Within r2SCAN+U, Cs₂CrF₄ (space group Cmce) is found to have a density ρ of 4.61 g/cc and a decomposition energy ΔEd (compound minus competing phases) of 44 meV atom⁻¹. Within r²SCAN, KCuCrF₆ (space group P-1) is found to have a density ρ of 3.49 g/cc, a decomposition energy ΔEd (compound minus competing phases) of 6 meV atom⁻¹ and an E_coh of 4.20 eV per atom. Within r2SCAN+rVV10, Zr₅Te₄ (space group I4/m) is found to have a density ρ of 7.12 g/cc, a decomposition energy ΔEd (compound minus competing phases) of -7 meV atom⁻¹, an E_coh of 5.42 eV per atom and a Fermi-level density of states of 0.62 per eV per atom. Na2CuCoF6 (space group P21/c) was studied in r²SCAN, where its density ρ equals 4.14 g/cc and its decomposition energy ΔEd (compound minus competing phases) equals 13 meV atom⁻¹. Within r²SCAN, Rb₂O₂ (space group Immm) is found to have a density ρ of 3.81 g/cc, a decomposition energy ΔEd (compound minus competing phases) of -96 meV atom⁻¹ and an E_coh of 2.92 eV per atom. As measured, Rb2O2 (Immm) has a density of 3.65 g/cm³ (orthorhombic). Within r2SCAN+U, K₃TiCl₂F₄ (space group P4/mmm) is found to have a density ρ of 2.44 g/cc and a decomposition energy ΔEd (compound minus competing phases) of 68 meV atom⁻¹. Ti3Pb (space group P63/mmc) (no spin) was studied in r²SCAN, where its density ρ equals 7.91 g/cc, its E_coh equals 4.33 eV per atom and its Fermi-level density of states equals 1.10 per eV per atom. Within r2SCAN+D4, Sb₂OS₂ (space group P-1) is found to have a density ρ of 5.05 g/cc and a decomposition energy ΔEd (compound minus competing phases) of 48 meV atom⁻¹. When Sb2OS2 (kermesite, P-1) is measured, the density is 4.68 g/cm³ (specific gravity). Within r2SCAN+rVV10, CuAl2PS2 (space group I-4m2) is found to have a density ρ of 3.11 g/cc and an E_coh of 4.42 eV per atom. Within r²SCAN, RbOsO₃ (space group R-3m) is found to have a density ρ of 7.48 g/cc, a decomposition energy ΔEd (compound minus competing phases) of -27 meV atom⁻¹ and an E_coh of 4.89 eV per atom. Within r²SCAN, KTiCl3 (space group P63/mmc) is found to have a density ρ of 2.51 g/cc, a decomposition energy ΔEd (compound minus competing phases) of 7 meV atom⁻¹ and an E_coh of 3.88 eV per atom. Within r²SCAN, Ca3La3Sb4 (space group Pmc21) is found to have a density ρ of 4.94 g/cc, a decomposition energy ΔEd (compound minus competing phases) of 70 meV atom⁻¹, an E_coh of 4.02 eV per atom and a Fermi-level density of states of 0.50 per eV per atom. ZrReSi (space group I4/mmm) was studied in GGA-PBE, where its density ρ equals 9.80 g/cc, its E_coh equals 6.79 eV per atom and its Fermi-level density of states equals 0.66 per eV per atom. Within r²SCAN, KAlF₄ (space group P4/mbm) is found to have a density ρ of 3.03 g/cc, a decomposition energy ΔEd (compound minus competing phases) of -11 meV atom⁻¹ and an E_coh of 4.97 eV per atom. Hg₂CoPd₃Se₆ (space group P-3m1) was studied in r²SCAN, where its density ρ equals 8.47 g/cc, its decomposition energy ΔEd (compound minus competing phases) equals 20 meV atom⁻¹, its E_coh equals 3.09 eV per atom and its Fermi-level density of states equals 0.36 per eV per atom. La₂RuSbSe (space group P4/nmm) was studied in GGA-PBE, where its density ρ equals 7.21 g/cc, its E_coh equals 5.30 eV per atom and its Fermi-level density of states equals 0.44 per eV per atom.